DFT results

With r2SCAN on HSE06 geometries, we obtain for Ti on Hf's site next to a vacancy of Si in HfSiO4 in I41/amd (charge -1, spin 1/2, about C2v symmetry, nucleus: Hf with 8 O at 2.12 to 2.18 Å, 2.14 Å from the atom with the most spin) (remark: the isotropic part lacks core polarization) a Hf-177 isotropic HFCC of -9.61 MHz and a dipolar ¹⁷⁷Hf hyperfine coupling constant T (A∥ = a_iso + 2T) of 0.47 MHz.
Calculations on the Sr_Hf-Va_O complex in HfO2 in No. 29 (charge +1, spin 1/2, on the O site with 3 Hf at a mean 2.10 Å, about C1 symmetry, nucleus: Hf with 7 O at 2.05 to 2.26 Å, 2.08 Å from the atom with the most spin) with r2SCAN on HSE06 geometries (remark: this charge is never the stable one; the electron may be partly the host's own; the isotropic part lacks core polarization) yield a Hf-177 isotropic HFCC of -20.4 MHz and a dipolar ¹⁷⁷Hf hyperfine coupling constant T (A∥ = a_iso + 2T) of -0.62 MHz.
With HSE, we obtain for La on Zr's site next to a vacancy of O in HfZrO4 in Pc (polar orthorhombic phase, Hf and Zr in alternate (001) planes, charge 0, spin 1/2, on the O site with 1 Hf and 2 Zr at a mean 2.11 Å, about C1 symmetry, nucleus: Hf with 6 O at 2.04 to 2.20 Å, with the most spin) (remark: the isotropic part lacks core polarization) a Hf-177 isotropic HFCC of 149 MHz and a dipolar ¹⁷⁷Hf hyperfine coupling constant T (A∥ = a_iso + 2T) of 11.5 MHz.